Simulation summary

When WVSi (I4mm) is calculated with revPBE, the average DOS within approximately ±0.2 eV of the Fermi level is 0.811 states/eV per atom and the avg. Fermi velocity v$_F$ is 3.690 10⁵ m/s.
When monoclinic hafnium titanium tantalum oxide (Hf$_2$TiTaO$_8$) (P2) is calculated with WC (remark: doubtful), the average DOS within approximately ±0.4 eV of the Fermi level is 0.305 states/eV per atom and the electron spin polarization in an energy window around E$_F$ is 76.16 %.
We ran GGA-PBEsol on KLaTi2O6 (Fm-3m) and found that its polycrystalline transverse sound velocity is 4.654 km/s and its Θ$_D$ (elastic) is 677.2 K.
When trigonal ordered ZnS$_{0.75}$Te$_{0.25}$ (P3m1) is calculated with Stillinger-Weber (force field), the polycrystalline shear modulus in the Voigt-Reuss-Hill approximation is 35.89 GPa, the aggregate Young's modulus Y (VRH) is 96.86 GPa, the elastic modulus C$_{11}$ is 188.4 GPa, the elastic modulus C$_{12}$ is 97.13 GPa, the elastic modulus C$_{13}$ is 71.65 GPa and the elastic modulus C$_{33}$ is 131.6 GPa.
We ran GGA-PBE on rutile VO2 (P42/mnm) (spins alternating (110) planes) and found that its average DOS within approximately ±0.4 eV of the Fermi level is 0.722 states/eV per atom, its largest atomic spin magnetic moment is 0.673 μ_B and its energy relative to the ferromagnetically initialized configuration is 66.61 meV per V atom.
When orthorhombic Na$_3$PAs$_2$I$_2$ (Fmm2) is calculated with GGA-PBEsol (remark: doubtful), the orientationally averaged effective hole mass (harmonic average) is 0.830 m₀.
When PbSnO2 (P4/nmm) (-0.8% biaxial strain in the (001) plane) is calculated with PBE+D3(BJ) (remark: without LO-TO splitting), the maximum zone-center phonon frequency (no LO-TO splitting) is 490 1/cm.
When orthorhombic titanium iridium oxide (TiIrO$_4$) (Pmmm) is calculated with MACE-MPA-0 (machine-learned potential), the volume per atom is 11.0 A^3/atom.
When Ga3PAs2 (P3m1) is calculated with PET-OMat-S (machine-learned potential), the elastic modulus C$_{44}$ is 36.16 GPa, the polycrystalline Poisson's ratio ν (Hill average) is 0.236, the Vickers hardness (empirical model) is 6.179 GPa, the longitudinal wave speed c$_L$ in a polycrystal is 5.002 km/s, the polycrystalline transverse sound velocity is 2.941 km/s and the Θ$_D$ (elastic) is 342.2 K.
When Ta2NbCN2 (Pm) is calculated with r²SCAN, the avg. NN distance at the Nb site (6 neighbors) is 2.196 angstrom.
When ZnWO4 (P2/c) is calculated with PBE0@PBE, the calculated band gap is 5.35 eV.
We ran PBEsol+D3(BJ)-ATM on tiemannite (HgSe) (+2.4% biaxial strain in the (111) plane) and found that its frequency of the lowest Γ-point optical mode (negative values denote imaginary frequencies) is 123.9 1/cm.